First-principles data

DFT-PBEsol gives the orthorhombic barium zinc fluoride (110) surface (space group Cmc2<sub>1</sub>) (8.0 Å film) an electron affinity of 1.65 eV.

DFT-PBEsol gives P<sub>Si</sub> (next to 1 Ge and 3 Si) in triclinic ordered Si<sub>0.5</sub>Ge<sub>0.5</sub> (space group P-1) (1 in 16) a lattice constant a of 3.925 Å, a lattice constant b of 6.798 Å, a lattice constant c of 6.783 Å, a mean distance from the doped site to its 4 nearest neighbours of 2.363 Å and a change in volume per atom of -0.552 %.